DFT results

Y8C3OS3 (space group R-3m) was studied in r2SCAN, where its shear modulus equals 74.2 GPa, its Young's modulus equals 180 GPa, its Poisson ratio equals 0.22, its density equals 4.89 g/cm³, its hydrostatic bulk modulus equals 105 GPa and its universal anisotropy index equals 0.24.